Calculated properties

Compound  Space group  Case  Method  Mean isomer shift δ with respect to metallic iridium [mm/s]
rhombohedral Ir2 La6 Pt1 Rh1  R3  Mössbauer hyperfine parameters of 193Ir  DFT-r2SCAN  3.48
orthorhombic Co1 Ir3  Pmmm  Mössbauer hyperfine parameters of 193Ir  DFT-r2SCAN  0.39
orthorhombic Ir2 Sb2 Sc1 V1  Pmn2₁  Mössbauer hyperfine parameters of 193Ir  DFT-r2SCAN  0.49
hexagonal Ir1 Ta1 Zn1  P6̄2m  Mössbauer hyperfine parameters of 193Ir  DFT-r2SCAN  0.81
tetragonal Ir3 La2 Ru1 Si4  P4̄m2  Mössbauer hyperfine parameters of 193Ir  DFT-r2SCAN  -0.01
Ir12In2Si7  P-6  193Ir Mössbauer spectrum  DFT-r2SCAN  -0.54
Sc6Ir5Ge  Immm  193Ir Mössbauer spectrum  DFT-r2SCAN  1.18
trigonal Ir2 Mg1 O6  P321  Mössbauer hyperfine parameters of 193Ir  DFT-r2SCAN  -0.37
LaIr4Ga  P6/mmm  193Ir Mössbauer spectrum  DFT-r2SCAN  0.58
tetragonal Ir3 Rh1 Ti4  I4/mmm  Mössbauer hyperfine parameters of 193Ir  DFT-r2SCAN  1.44
orthorhombic Ir3 Mn1 V2  Cmmm  Mössbauer hyperfine parameters of 193Ir  DFT-r2SCAN  1.10
tetragonal Ga2 Ir3 Nb1  P4/mmm  Mössbauer hyperfine parameters of 193Ir  DFT-r2SCAN  -0.27